Calculations on a surface Si atom (bonded to 2 Si and 4 Ti, and to Si of the adsorbate; 0.1 Å above the adsorbate-free surface's top heavy atom) beside reacted SiMe3F (split into C3H9Si (on Si and Ti) and F (on Ti)) on clean C54-TiSi2(001) slab (coverage 0.64 per nm²) with RPBE ΔSCF on r2SCAN+rVV10 geometries (remark: its lab check passed, but had no case like this; the thin slab distorts; the surface is metastable, as it has a lower form; other products may be lower) yield a core-level Si 2p3/2 binding energy (from the Fermi level, calibrated to one measured line) of 99.17 eV and a core-level Si 2p3/2 binding-energy shift (relative to the substrate's own line) of 0.09 eV.

With HSE06 ΔSCF on r2SCAN+rVV10 geometries, we obtain for a Si atom (in C4H13N2Si; bonded to H and 2 N, and to N of the surface) of the adsorbed product of the step N-SiH2(NHtBu)* + NH2 → N-SiH(NH2)(NHtBu)* + H (earlier: SiH2(NHtBu)2 binds at N-H and loses NHtBu as tBuNH2) on NH2/NH-terminated β-Si3N4(0001) with 6.0 NH2 nm⁻² and 6.0 NH nm⁻² (coverage 0.67 per nm²) (remark: its lab check passed, but had no case like this; the product may have lower forms) a core-level Si 2p3/2 binding energy (from the vacuum level of the adsorbate-free surface, calibrated to one measured line) of 105.13 eV and a core-level Si 2p3/2 binding-energy shift (relative to the substrate's own line) of 0.46 eV.

Calculations on a surface Si atom (bonded to H and 3 Si; 1.1 Å below the adsorbate-free surface's top heavy atom) beside reacted HBr (split into Br (on Si) and H (on Si)) on bare Si(111), with adatoms and rest atoms (2×2) (coverage 0.65 per nm²) with r2SCAN ΔSCF on r2SCAN+rVV10 geometries (remark: its lab check passed, but had no case like this; the real surface's full reconstruction is left out; other products may be lower) yield a core-level Si 2p3/2 binding energy (from the vacuum level of the adsorbate-free surface, calibrated to one measured line) of 104.29 eV, a core-level Si 2p3/2 binding-energy shift (relative to the substrate's own line) of 0.21 eV, an initial-state part of the Si 2p3/2 shift (relative to the substrate's own line) of -0.10 eV and a final-state (screening) part of the Si 2p3/2 shift (relative to the substrate's own line) of 0.31 eV.

Calculations on a surface Si atom (bonded to 4 Ni, and to C and Co of the adsorbate; 0.2 Å above the adsorbate-free surface's top heavy atom) beside intact adsorbed CoCp(CO)2 on bare Pnma-NiSi(010) (shortest cell edge along b) (coverage 0.89 per nm²) with r2SCAN ΔSCF on r2SCAN+rVV10 geometries (remark: its lab check passed, but had no case like this; the thin slab distorts; the surface is metastable, as it has a lower form; partly dissociated, with a bond stretched by over 18%) yield a core-level Si 2p3/2 binding energy (from the Fermi level, calibrated to one measured line) of 99.44 eV, a core-level Si 2p3/2 binding-energy shift (relative to the substrate's own line) of -0.13 eV, an initial-state part of the Si 2p3/2 shift (relative to the substrate's own line) of -0.15 eV and a final-state (screening) part of the Si 2p3/2 shift (relative to the substrate's own line) of 0.02 eV.

With r2SCAN ΔSCF on r2SCAN+rVV10 geometries, we obtain for a surface Si atom (bonded to 3 C, and to C of the adsorbate; 0.1 Å above the adsorbate-free surface's top heavy atom) beside reacted InMe3 (split into CH3In (on C and Si), CH3 (on Si) and CH3 (on C)) on clean 4H-SiC (11-20) (coverage 0.93 per nm²) (remark: its lab check passed, but had no case like this; other products may be lower) a core-level Si 2p3/2 binding energy (from the vacuum level of the adsorbate-free surface, calibrated to one measured line) of 105.03 eV, a core-level Si 2p3/2 binding-energy shift (relative to the substrate's own line) of -0.51 eV, an initial-state part of the Si 2p3/2 shift (relative to the substrate's own line) of -0.72 eV and a final-state (screening) part of the Si 2p3/2 shift (relative to the substrate's own line) of 0.21 eV.

Calculations on a Si atom (in C4H12NSi; bonded to 2 H and N, and to O of the surface) of the adsorbed product of the step O-H* + SiH2(NEt2)2 → O-SiH2(NEt2)* + HNEt2 on hydroxylated monoclinic HfO2(-111), with 2.3 terminal OH and 2.3 bridging OH per nm² (coverage 0.76 per nm²) with r2SCAN ΔSCF on r2SCAN+rVV10 geometries (remark: its lab check passed, but had no case like this; the product may have lower forms) yield a core-level Si 2p3/2 binding energy (from the vacuum level of the adsorbate-free surface, calibrated to one measured line) of 106.17 eV.

With HSE06 ΔSCF on r2SCAN+rVV10 geometries, we obtain for a surface Si atom (bonded to 3 O, and to N of the adsorbate; 1.4 Å below the adsorbate-free surface's top heavy atom) beside reacted Mo(NMe2)4 (inserted into a surface Si-O bond) on amorphous SiO2 with 4.1 F per nm² (coverage 0.69 per nm²) (remark: its lab check passed, but had no case like this; one small patch, and a learned potential made the glass; the surface is metastable, as it has a lower form; other products may be lower) a core-level Si 2p3/2 binding energy (from the vacuum level of the adsorbate-free surface, calibrated to one measured line) of 109.17 eV and a core-level Si 2p3/2 binding-energy shift (relative to the substrate's own line) of -0.40 eV.

With PBEsol ΔSCF on r2SCAN+rVV10 geometries, we obtain for a surface Si atom (bonded to Si and 2 Ge, and to Cl of the adsorbate; 0.4 Å below the adsorbate-free surface's top heavy atom; one of 2 alike) beside reacted Cl2 (split into 2 × Cl (on Si)) on p(2×2) asymmetric-dimer phase of clean Si0.5Ge0.5(100) (coverage 0.82 per nm²) (remark: one random arrangement of the alloy; other products may be lower) a core-level Si 2p3/2 binding energy (from the vacuum level of the adsorbate-free surface, calibrated to one measured line) of 104.79 eV and a core-level Si 2p3/2 binding-energy shift (relative to the substrate's own line) of 0.50 eV.

Calculations on a Si atom (in Cl5Si2; bonded to 3 Cl and Si) of the adsorbed product of the step O-H* + Si2Cl6 → O-Si(SiCl3)Cl2* + HCl (SiCl3 = trichlorosilyl) on hydroxylated wurtzite ZnO(10-10), with 3.0 terminal OH, 3.0 bridging OH and 3.0 H2O per nm² (coverage 0.75 per nm²) with HSE06 ΔSCF on r2SCAN+rVV10 geometries (remark: its lab check passed, but had no case like this; the product may have lower forms) yield a core-level Si 2p3/2 binding energy (from the vacuum level of the adsorbate-free surface, calibrated to one measured line) of 107.89 eV.

With HSE06 ΔSCF on r2SCAN+rVV10 geometries, we obtain for a Si atom (in a molecule with no bond to the surface; bonded to 3 O and C) of intact adsorbed (3-aminopropyl)triethoxysilane on (0001)-oriented α-Al2O3 with its surface hydroxylated to 15.3 bridging OH per nm² (coverage 0.73 per nm²) (remark: its lab check passed, but had no case like this) a core-level Si 2p3/2 binding energy (from the vacuum level of the adsorbate-free surface, calibrated to one measured line) of 106.72 eV.

Calculations on a Si atom (in SiH2; bonded to 2 H, and to 3 Cu of the surface) of the adsorbed product of the step SiH2Cl* → SiH2* + Cl* (earlier: SiH2Cl2 dissociates at its bond to Cl) on clean Cu(111) (coverage 1.14 per nm²) with r2SCAN ΔSCF on r2SCAN+rVV10 geometries (remark: its lab check passed, but had no case like this; the product may have lower forms) yield a core-level Si 2p3/2 binding energy (from the Fermi level, calibrated to one measured line) of 99.07 eV.

Calculations on a Si atom (bonded to 4 O, and to O of the surface) of intact adsorbed Si(OEt)4 on hydroxylated monoclinic ZrO2(-111) surface (4.5 bridging OH/nm²) (coverage 0.75 per nm²) with HSE06 ΔSCF on r2SCAN+rVV10 geometries (remark: its lab check passed, but had no case like this; a bond of the surface opens) yield a core-level Si 2p3/2 binding energy (from the vacuum level of the adsorbate-free surface, calibrated to one measured line) of 107.73 eV.

Calculations on a Si atom (in H5Si2; bonded to 2 H and Si, and to O of the surface) of reacted Si2H6 (split into H5Si2 (on O) and H (on Ga)) on pristine (010) facet of β-phase Ga2O3 (coverage 0.73 per nm²) with r2SCAN ΔSCF on r2SCAN+rVV10 geometries (remark: its lab check passed, but had no case like this; the surface is metastable, as it has a lower form; other products may be lower) yield a core-level Si 2p3/2 binding energy (from the vacuum level of the adsorbate-free surface, calibrated to one measured line) of 107.14 eV.

Calculations on a surface Si atom (bonded to 3 Co and 3 Si, and to Si of the adsorbate; level with the adsorbate-free surface's top heavy atom) beside intact adsorbed SiI4 on bare CoSi2(111) slab whose topmost trilayer is Si–Co–Si (coverage 0.91 per nm²) with RPBE ΔSCF on r2SCAN+rVV10 geometries (remark: its lab check passed, but had no case like this; at best metastable, as a reacted form is lower) yield a core-level Si 2p3/2 binding energy (from the Fermi level, calibrated to one measured line) of 99.20 eV and a core-level Si 2p3/2 binding-energy shift (relative to the substrate's own line) of -0.29 eV.